First-principles data

Formula & Space group & System & Theory & Remark & Result \\
\hline
Sc2Sn3N4 & Pmm2 & - & r2SCAN+rVV10 & - & total magnetic moment per atom 0.0 μB per atom \\
rhombohedral ScFeGeSe$_5$ & R3m, #160 & - & r2SCAN+rVV10 & - & crystallographic density D$_x$ 5.37 g/cm3; formation energy with respect to competing phases 143 meV atom⁻¹; E$_{coh}$ 4.04 eV per atom; density of states at the Fermi level 0.37 per eV per atom \\
orthorhombic VNb$_2$O$_6$ & Pbcn, #60 & - & r2SCAN+U & - & mean atomic volume 12 Å3/atom \\
CaNb3O6 & Immm & - & r2SCAN & - & mean atomic volume 12 Å3/atom \\
hexagonal Tl$_2$S & P6$_3$/mmc, #194 & (0001) surface & r2SCAN+rVV10 & - & E$_{vac}$ − E$_{VBM}$ 4.5 eV \\
tetragonal SnZnNa$_2$O$_4$ & I$\bar{4}$2m, #121 & (112) surface & r2SCAN & - & surface energy per unit area 0.9 J m-2 \\
tetragonal MoPtS$_4$ & P4$_2$/mcm, #132 & - & r2SCAN+rVV10 & - & mean atomic volume 25 Å3/atom \\
hexagonal AlMn$_3$Ti$_2$ & P6$_3$/mmc, #194 & - & r2SCAN & - & bulk modulus K 77 GPa \\
Al2VO4 & C2 & - & HSE06 & - & calculated band-gap energy 2.2 eV \\
hexagonal Bi$_9$AgLi$_{26}$ & P6$_3$/mcm, #193 & - & HSE06 & without spin-orbit coupling & calculated band-gap energy 0.6 eV \\
orthorhombic Ni$_5$SrSi$_2$P & Cmcm, #63 & - & r2SCAN & - & E$_{form}$ -0.6 eV per atom \\
monoclinic Al$_2$ZnSe$_4$ & C2/m, #12 & - & DD-RSH-CAM with spin-orbit coupling & - & offset of the lowest direct gap above the band gap calculated with DD-RSH-CAM 0.37 eV \\
hexagonal Ti$_7$B$_3$ & P6$_3$/mcm, #193 & - & r2SCAN & - & mean atomic volume 13 Å3/atom \\
tetragonal Mo$_2$CaO$_4$ & I$\bar{4}$m2, #119 & - & HSE06 & - & E$_{form}$ -2.1 eV per atom \\
orthorhombic Fe$_2$Mn$_2$V$_2$Si$_5$ & Ibam, #72 & - & r2SCAN & - & mean atomic volume 12 Å3/atom \\
TaPtCu & Pnma & (210) surface & r2SCAN & - & work function φ 4.6 eV \\